lanthanum yttrium oxide (P3m1) (-3.6% equibiaxial strain in (11-20)) was studied in GGA-PBE, where its static dielectric constant κ equals 22.2. As measured, LaYO3 (Pnma) has a static permittivity of 29 (film, La2O3 and Y2O3 combined 1:1).
Ta7TiC8 (Pmmm) was studied in GGA-PBE, where its formation enthalpy equals -0.71 eV per atom.
Within r²SCAN, GeSn5N8 (F-43m) (+1.5% uniaxial strain along [001]) is found to have a V/N of 12.7 Å^3/atom.
Within GGA-PBE, cubic perovskite calcium stannate is found to have a calculated E_gap of 1.82 eV. In the lab, CaSnO3 (perovskite, Pnma) shows an optical gap of 4.44 eV.